C6H10ClNO [C2/c] / r2SCAN+rVV10 shifted to the HSE06 gap / principal refractive index at 589 nm (axis inclined 15° to c): 1.60 / index of refraction along b at a wavelength of 589 nm: 1.63 / n (λ = 589 nm, E at 27° to a): 1.69
triclinic C₃₄H₂₆F₂N₁₀O₄Pd [P-1] / r2SCAN+rVV10 shifted to the HSE06 gap / principal refractive index at 589 nm (axis inclined 30° to c): 1.71 / n (λ = 589 nm, E at 22° to a): 2.01 / refractive index at 589 nm in a direction 43° from the b axis: 4.00
tetragonal Tl₂AmP₄O₁₂ [I-4] / r2SCAN shifted to the HSE06 gap / no(589 nm): 1.79 / refractive index for 589 nm light polarised parallel to the c-axis: 1.74
monoclinic potassium lanthanum bismuth oxide (K₂LaBiO₄) [P2/m] / r2SCAN shifted to the HSE06 gap + spin-orbit coupling / n(589 nm, E ⊥ ab): 2.08 / index of refraction along b at a wavelength of 589 nm: 2.26 / refractive index at 589 nm for light polarized along a: 2.27
rhombohedral MnCr₂GeS₆ [R3] / r2SCAN shifted to the HSE06 gap / no(589 nm): 3.18 / refractive index for 589 nm light polarised parallel to the c-axis: 3.39
rhombohedral chromium vanadium molybdenum oxide (Cr₂VMoO₆) [R3] / r2SCAN+U shifted to the HSE06 gap / no(589 nm): 2.48 / refractive index for 589 nm light polarised parallel to the c-axis: 2.49
C13H16N2O2 [Cc] / r2SCAN+rVV10 shifted to the HSE06 gap / n (λ = 589 nm, E at 36° to a): 1.75 / index of refraction along b at a wavelength of 589 nm: 1.83 / principal refractive index at 589 nm (axis inclined 23° to c): 1.83
triclinic NaSeBr₄ [P-1] / r2SCAN+rVV10 shifted to the HSE06 gap / refractive index at 589 nm for light polarized along a: 0.41 / refractive index for 589 nm light polarised parallel to the c-axis: 2.81 / refractive index at 589 nm normal to the ac plane: 3.01
tetragonal francium gold selenide (FrAuSe₂) [P4/mbm] / r2SCAN+rVV10 shifted to the HSE06 gap / no(589 nm): 2.63 / refractive index for 589 nm light polarised parallel to the c-axis: 4.16
CrTi3V2(PO4)6 [R3] / r2SCAN+U shifted to the HSE06 gap / no(589 nm): 1.96 / refractive index for 589 nm light polarised parallel to the c-axis: 1.90
monoclinic NaPbB₅O₉ [P2₁/c] / r2SCAN shifted to the HSE06 gap + spin-orbit coupling / refractive index approximately perpendicular to (001) at a wavelength of 589 nm: 1.70 / index of refraction along b at a wavelength of 589 nm: 1.74 / n (λ = 589 nm, E at 3° to a): 1.75
monoclinic actinium gallium sulfide (AcGaS₃) [C2/m] / r2SCAN+rVV10 shifted to the HSE06 gap / principal refractive index at 589 nm (axis inclined 35° to c): 2.45 / index of refraction along b at a wavelength of 589 nm: 2.53 / n (λ = 589 nm, E at 36° to a): 2.56